{"formula": "quartz (O2Si)", "sg": "P3221, no. 154", "case": "As_O, ground-state configuration in each charge state", "xc": "HSE06", "remark": "the spin is unsure; not checked against measurements", "hydrostatic strain-induced shift in formation energy for charge state q = +1 at ΔV/V = -1.5%, with EF at the valence band maximum [meV]": 53, "hydrostatic strain-induced shift in formation energy for charge state q = +1 at ΔV/V = +1.5%, with EF at the valence band maximum [meV]": -38, "strain-induced shift in formation energy under -2% in-plane biaxial strain on (001), q = +1, EF = E_VBM [meV]": 113, "strain-induced shift in formation energy under +2% in-plane biaxial strain on (001), q = +1, EF = E_VBM [meV]": -23, "strain-induced shift in formation energy for the lowest-energy defect orientation, uniaxial stress along [100], -1% strain, q = +1, EF = E_VBM [meV]": -18, "strain-induced shift in formation energy for the lowest-energy defect orientation, uniaxial stress along [100], +1% strain, q = +1, EF = E_VBM [meV]": -76}
{"formula": "clean TiN(100) surface", "case": "reaction BuSH → SH* + C4H9* (BuSH = butanethiol), supercell area of 1.16 nm²", "xc": "r²SCAN+rVV10", "dTS(C–S) of the bond cleaved in the reaction [Å]": 2.53, "lower limit on the imaginary-mode wavenumber at the TS [cm⁻¹]": 228}
{"formula": "amorphous ternary oxide containing gallium and zinc in a mole ratio of 1 to 2", "case": "O atom (bonded to 1 Ga and 3 Zn; 2.78 Å from the defect) at interstitial H (charge -1; as a hydroxyl; nearest metals Zn at 2.4 Å, Ga at 2.4 Å, Zn at 2.4 Å, Zn at 2.7 Å and Zn at 2.7 Å)", "xc": "r2SCAN", "remark": "not checked against measurements; a learned potential made the glass; metals trap two of the electrons, and in HSE06 such forms are almost never as stable as charge +1; without the cell's charged background, about 0.2 eV higher per unit of positive charge; with the core hole its sign may differ", "O 1s binding energy shift in the initial-state approximation, relative to the O mean in the pristine film [eV]": -0.29, "O 1s binding energy shift in the initial-state approximation, relative to the same atom without the defect [eV]": -0.23}
{"formula": "CFO adsorbed on Cu(111)", "xc": "r²SCAN+rVV10//rev-vdW-DF2", "remark": "the same calculation in rev-vdW-DF2 missed its lab check", "E_form using H2O, CH4, HF and H2 gases as references [eV]": 2.46}
{"formula": "adsorbed SiCl2 on the Si termination of C49-TiSi2(021) (indexed with a < c < b)", "xc": "optB88-vdW//rev-vdW-DF2", "remark": "the same calculation in rev-vdW-DF2 missed its lab check on binding energies", "Gibbs adsorption energy within the harmonic approximation at 200 °C and 10 Pa [eV]": -0.77, "Gibbs adsorption energy within the harmonic approximation at 300 °C and 10 Pa [eV]": -0.52, "Gibbs adsorption energy within the harmonic approximation at 400 °C and 10 Pa [eV]": -0.26}
{"formula": "cation-terminated In0.5Ga0.5As(001) capped with Al2O3", "case": "O atom (bonded to 4 Al at 1.88 to 1.97 Å; 2.6 Å into the amorphous Al2O3 from the interface) in a stack", "xc": "r²SCAN ΔSCF on HSE06 geometries", "remark": "atoms' shifts narrowly missed their lab check; one small model of the interface; the alloy is an ordered stand-in", "oxygen 1s binding energy minus its average over the interior of the amorphous Al2O3 layer [eV]": -0.32}
{"formula": "α-GaN", "case": "O_N–Ge_Ga center, charge 0, Cs symmetry, local vibrational mode: the only one, in a phonon gap", "xc": "r2SCAN", "mode kinetic energy fraction on the defect O": 0.20, "higher of the kinetic energy distribution (KED) fractions for the 2 gallium atoms 1.89 Å from the defect's oxygen": 0.13, "kinetic energy fraction of the mode localized on the smaller contributor of the 2 Ga neighbors at 1.89 Å from the defect O": 0.12, "squared amplitude of the normalized mass-weighted eigenvector on a Ga atom 1.88 Å from the defect O": 0.09}
{"formula": "BCl3 on the clean Ta-terminated (0001) surface of θ-TaN", "case": "molecularly adsorbed at 1.12 per nm²", "xc": "vdW-DF2", "remark": "the same calculation in r2SCAN+rVV10 missed its lab check; the surface is metastable, as it has a lower form; at best metastable, as a reacted form is lower in r2SCAN+rVV10", "electronic adsorption energy ΔE_ads, exothermic negative [eV]": -1.62}
{"formula": "a-HfO2 (F coverage: 6.7 nm⁻²)", "case": "reaction F* + aniline → NHPh* + HF, 1.19 nm² surface unit cell, gas-phase pressure of 10 Pa", "xc": "transition-state theory on optB88-vdW//r²SCAN+rVV10", "remark": "r2SCAN+rVV10 missed its lab check on sticking probabilities; one patch of a glass that a learned potential made; the slab has a lower form", "log10 of the back-reaction rate constant in s⁻¹ at 250 °C": 6.2, "log10 of the reactive uptake coefficient at 250 °C": -13.2}
{"formula": "bare Mo(110)", "case": "band of the rock of CH3 bonded to C (mixed with the twist of CH2 bonded to C and S; the higher in wavenumber of 2 such; one mode per cell) at the reacting site after the step EtSH → SEt* + H* (EtSH dissociates at a bond to H), 1.1 nm² cell", "xc": "r²SCAN+rVV10", "remark": "not checked against measurements; the product may have lower forms", "out-of-plane IR intensity per cell [km/mol]": 0.4}
{"formula": "gas-phase reaction Sr(nacnac)2 → Sr(nacnac) + nacnac", "case": "nacnac: N,N'-dimethyl-2,4-pentanediiminato", "xc": "a collision-limit estimate on r²SCAN-D4//PBE0-D3(BJ)", "remark": "not checked against measurements", "log10 k∞ (s⁻¹), upper bound, 200 °C": -20.4, "log10 k∞ (s⁻¹), upper bound, 300 °C": -13.3, "log10 k∞ (s⁻¹), upper bound, 400 °C": -8.3}
{"formula": "product complex of the gas-phase abstraction Pt(acac)2 + OH → Pt(CH3C(O)CHC(CH2)O)(acac) + H2O", "case": "doublet; acac: acetylacetonate", "xc": "ωB97X-D3(BJ)", "entropy change from the isolated reactants at 298 K and 1 bar [J/(mol K)]": -104.1, "Σq_Hirshfeld (atoms of reactant 1) [e]": 0.24, "sum of atomic spin populations over the first reactant": 1.00}
{"formula": "bare Co(0001)", "case": "reaction Mo(MeCp)(CO)2(NO) → O* + C8H7MoNO2* (Mo(MeCp)(CO)2(NO) = dicarbonyl(methylcyclopentadienyl)(nitrosyl)molybdenum), 0.84 nm² cell, gas at 10 Pa", "xc": "transition-state theory on r²SCAN+rVV10", "remark": "this method missed its lab check on sticking probabilities; other bonds change too; with estimated vibrations", "log₁₀ of the net reaction rate per surface site (s⁻¹) at 150 °C, side reactions ignored": 4.2, "log₁₀ of the net reaction rate per surface site (s⁻¹) at 250 °C, side reactions ignored": 4.2, "log₁₀ of the net reaction rate per surface site (s⁻¹) at 350 °C, side reactions ignored": 4.1, "log₁₀ of the net reaction rate per surface site (s⁻¹) at 450 °C, side reactions ignored": 4.1}
{"formula": "gaseous Mo(NMe2)2", "case": "name: bis(dimethylamido)molybdenum", "xc": "ωB97M-V//ωB97X-D3(BJ)", "E(cation, optimized) − E(cation, neutral geometry) [eV]": -0.72, "E(anion//anion) − E(anion//neutral) [eV]": -0.10}
{"formula": "C guest atom in an interstitial hole of the asymmetric 64° (8 -9 1 12)/(3 2 -5 -18) grain boundary of A3 (hcp) Ru", "case": "MLIP stability rank 1/106 (rank 1 most stable), solute coverage 0.8 atoms/nm²", "xc": "PBEsol + Landauer transport", "remark": "the same calculation in r2SCAN missed its lab check on pure metals' clean boundaries", "solute-induced increase in specific grain boundary resistance [fΩ m²]": 0.018, "areal resistance [fΩ m²]": 0.709, "mean electron reflectivity seen from the (8 -9 1 12) grain [%]": 54.0, "mean electron reflectivity seen from the (3 2 -5 -18) grain [%]": 55.8, "areal Landauer conductance [×10¹⁵ S/m²]": 0.7742}
{"formula": "amorphous In-Ga-Zn oxide (In:Ga:Zn = 1:3:6)", "case": "O atom (neighbours Ga at 1.84 Å (which has 3 O), Ga at 1.87 Å (4 O), Zn at 1.97 Å (5 O); 2.88 Å from the defect) at an O vacancy holding two H (charge 0; as two H on metals; the missing O was bonded to 1 In, 1 Ga and 1 Zn; nearest metals Ga at 2.2 Å, Zn at 2.2 Å, In at 2.3 Å, Zn at 3.3 Å and Zn at 3.5 Å)", "xc": "HSE06 on r²SCAN geometries", "remark": "such values missed their lab check; a learned potential made the glass", "¹⁷O C_Q [MHz]": 4.63, "quadrupolar asymmetry parameter ηQ": 0.60}
{"formula": "interstitial H near the interface of orthorhombic Hf0.5Zr0.5O2(100) on amorphous SiO2", "case": "2.8 Å into the amorphous SiO2 from interface 2, bonded to 1 O at charge +1, bonded to 1 Si + 1 Zr at charge -1", "xc": "r2SCAN", "remark": "one site in one model; a metastable level in HSE06; its depth differs with its charge; the same calculation in HSE06 missed its lab check", "ε(+1/0) − E_VBM (orthorhombic Hf0.5Zr0.5O2) [eV]": 4.22, "ε(0/-1) − E_VBM (orthorhombic Hf0.5Zr0.5O2) [eV]": 1.55}
{"formula": "the gas-phase ion-pair formation e⁻ + C2H3 → CH2C⁺ + H⁻ + e⁻", "case": "parent molecule: vinyl radical", "xc": "r²SCAN-D4//ωB97X-D3(BJ)", "remark": "not checked against measurements", "0 K thermochemical threshold energy [eV]": 14.08}
{"formula": "an isolated pair of neutral Cl and Os atoms", "case": "lowest electronic state found, relative to the separate atoms", "xc": "scalar-relativistic ωB97M-V", "remark": "not checked against measurements; lacks spin-orbit coupling, which matters here", "potential energy of interaction with the atoms 1.6 Å apart [eV]": 4.632, "potential energy of interaction with the atoms 1.8 Å apart [eV]": -1.049, "potential energy of interaction with the atoms 2 Å apart [eV]": -2.970}
{"formula": "a-InGaZnO4 (cooling rate 270 K/ps)", "case": "96 O atoms, pristine structure from quench run 4", "xc": "HSE06 on r²SCAN geometries", "remark": "such values missed their lab check; a learned potential made the glass", "mean absolute ¹⁷O quadrupolar coupling constant C_Q over all sites [MHz]": 3.64, "magnitude of the ¹⁷O quadrupole coupling constant C_Q averaged over the 40 atoms with 3 metal nearest neighbors [MHz]": 5.02, "magnitude of the ¹⁷O quadrupole coupling constant C_Q averaged over the 55 atoms with 4 metal nearest neighbors [MHz]": 2.65}
{"formula": "Mo in place of one Si atom 6.1 Å below the Si-terminated CoSi2(111) surface", "xc": "rev-vdW-DF2", "remark": "this method missed its lab check on pure metals; the thin clean slab is slightly more stable with its upper planes slid", "substitutional formation energy E_form (Mo supplied by solid molybdenum, Si removed to solid silicon) [eV]": 0.52}
{"formula": "Zr-doped wurtzite AlN with Zr on 6.25% of cation sites and charge-compensating vacancies on 2.08% of cation sites", "case": "(0001) film, equibiaxial strain +2%, one SQS realization (Al44Zr3N48), single polarization domain", "xc": "r²SCAN+rVV10", "remark": "this method missed its lab check", "d33,f (clamped film, out-of-plane) [pm/V]": 9.32}
{"formula": "dissociation of adsorbed SiH3Cl into adsorbed SiH3 and an adsorbed Cl atom on Si-terminated MnP-type RhSi(011) (axes b < a < c)", "xc": "RPBE//rev-vdW-DF2", "remark": "not checked against measurements", "reaction energy relative to isolated adsorbed species, without coadsorbate interactions [eV]": -1.08}
{"formula": "diamond cubic Si", "case": "H_i–Pt_Si center, charge -1, atom: Si with 3 Si at 2.32 to 2.34 Å and 1 Pt at 2.36 Å, 2.4 Å from the defect", "xc": "PBEsol ΔSCF on r²SCAN geometries", "remark": "such values missed their lab check; the ground state's spin is unsure; one k-point can split like atoms by about 0.3 eV; the frozen core may make Si's shifts 10 to 20% too large", "Si 2p core-level shift relative to the perfect crystal [eV]": -0.72}